Calculated properties

[DFT (PBEsol)] Zn3Ga3Al in R-3, neutral zinc antisite on the gallium site (ZnGa), 28-atom cell: density of states N(E) averaged over approximately E_F ± 0.4 eV = 0.294 states/eV per atom
[HSE06+D3(BJ)] ZrSnSe4 in Pmn2_1 (remark: doubtful): calculated smallest valence-to-conduction band gap at the same k-point = 0.575 eV
[PBEsol+DMFT] Cu2InFeSe4 in I-42m, (100) face, 11.3 Å film: largest persistent d-electron local moment in the paramagnet = 3.147 μ_B, largest instantaneous d-shell magnetic moment = 3.260 μ_B
[r2SCAN meta-GGA] V5Se4 in I4/m, (101) face, 6.2 Å film: average nearest-neighbor distance ⟨d_NN⟩ = 2.417 Å, slab thickness between the outermost nuclei = 5.023 Å, shortest interatomic distance = 2.349 Å
[MACE-MPA-0 (machine-learned potential)] AuCuSn2 in P-3m1, neutral missing copper atom (VCu) (next to 1 Au, 1 Cu and 6 Sn), 36-atom cell, from the pure elements: formation energy E_f = 0.34 eV
[r2SCAN meta-GGA] RbTlBr3 in R-3, barium at the rubidium position (BaRb), 1 in 6 (remark: doubtful: the moment doesn't fit the electron count, so bands are partly filled on this k-mesh): calculated widest DOS gap near the Fermi level E_F = 2.061 eV, calculated HOMO-LUMO energy gap ΔE_HL = 0.000 eV
[r2SCAN meta-GGA] ZrNb2P in Cmcm, neutral Zr-on-Nb antisite, 24-atom cell: density of states N(E) averaged over approximately E_F ± 0.4 eV = 0.527 states/eV per atom
[HSE06 hybrid DFT] C15 TaV2, lithium at the vanadium position (Li_V), 1 in 16: substitutional energy = 1.94 eV
[DFT (PBEsol)] cubic Laves phase NbCr2, ruthenium at the chromium position (RuCr), 1 in 16: substitutional energy = -0.13 eV
[r2SCAN meta-GGA] V3Ru4Zn in R-3m, (11-20) face, 6.3 Å film: average nearest-neighbor distance ⟨d_NN⟩ = 2.492 Å, slab thickness between the outermost nuclei = 4.702 Å, shortest interatomic distance = 2.413 Å
[r2SCAN meta-GGA] hexagonal lanthanum oxide, silicon at the oxygen position (SiO) (6-fold site), 5.56% Si (remark: doubtful: two programs disagree under PBEsol): largest single-site spin moment (m_max) = 0.477 μ_B
[DFT (PBEsol)] ordered Pb2MgGeSe0.5S3.5 in Fmm2: mean atomic volume = 22.3 Å^3/atom
[DFT (PBEsol)] CuInHfSe4 in Imma, neutral missing indium atom (VIn), 28-atom cell, from the pure elements: formation energy E_f = 2.70 eV
[MACE-MPA-0 (machine-learned potential)] In2GaAs2Sb in I-4m2: lowest zone-center optical phonon frequency (negative if imaginary) = 48.59 1/cm
[r2SCAN meta-GGA] Co3Pt2Ni4 in C2/m, (110) face, 9.7 Å film: WF = 4.68 eV
[DFT (PBEsol)] Ta4Co5, (100) film, about 12 Å thick ({110} on the underlying cubic axes), with Ru for the outermost Co: calculated E_gap = 0.00 eV
[r2SCAN meta-GGA] Na2LiIrCl6 in R3, neutral Ir vacancy, 40-atom cell: net spin magnetization integrated over the cell = 3 μ_B, largest single-site spin moment (m_max) = 0.477 μ_B
[HSE06+D3(BJ)] Y2SSe2 in R3m: calculated E_gap = 2.84 eV
[DFT (PBEsol)] InGaAl5P7 in R3m, neutral missing phosphorus atom (VP) (site 4 of 7), 42-atom cell, from the pure elements: formation energy E_f = 4.12 eV
[r²SCAN+rVV10] germanium monoxide in Imm2, two-dimensional structure, 4 layers: average nearest-neighbor distance ⟨d_NN⟩ = 1.933 Å, distance between the outermost atomic planes = 21.78 Å, average interlayer distance d = 6.488 Å
[HSE06 hybrid DFT] KNa4I5 in Immm, (100) surface, 9.2 Å film: E_surf = 0.19 J/m²
[HSE06 hybrid DFT] Cr2PdTe6 in P-31m, sheet, 2 layers: WF = 5.36 eV
[r2SCAN meta-GGA] AuAgIn in I4mm, (110) face, 12.6 Å film: average nearest-neighbor distance ⟨d_NN⟩ = 2.903 Å, slab thickness between the outermost nuclei = 10.56 Å, shortest interatomic distance = 2.879 Å
[r2SCAN meta-GGA] B5PAs3Sb in R3m, (11-20) face, 6.8 Å film: calculated smallest valence-to-conduction band gap at the same k-point = 0.940 eV